r²SCAN predicts that Hf8Pd3Cu intermetallic (space group No. 123) has a N_5d(EF) of Hf in states/(eV·Hf atom) of 0.61, a N_4d(EF) of Pd in states/(eV·Pd atom) of 0.25 and a N_3d(EF) of Cu in states/(eV·Cu atom) of 0.11.
r²SCAN predicts that Sc4Ir2Al intermetallic (space group No. 166) has a N_3d(EF) of Sc in states/(eV·Sc atom) of 0.55, a N_5d(EF) of Ir in states/(eV·Ir atom) of 0.15 and a N_3p(EF) of Al in states/(eV·Al atom) of 0.47.
r2SCAN+rVV10 gives silver platinum iodide (Ag2PtI5) (space group No. 8) a N_4d(EF) of Ag in states/(eV·Ag atom) of 0.067, a N_5d(EF) of Pt in states/(eV·Pt atom) of 0.16 and a N_5p(EF) of I in states/(eV·I atom) of 0.14.
r2SCAN+U predicts that copper rhodium oxide (CuRh2O4) (space group No. 227) has a N_3d(EF) of Cu in states/(eV·Cu atom) of 1.13, a N_4d(EF) of Rh in states/(eV·Rh atom) of 1.10 and a N_2p(EF) of O in states/(eV·O atom) of 0.38.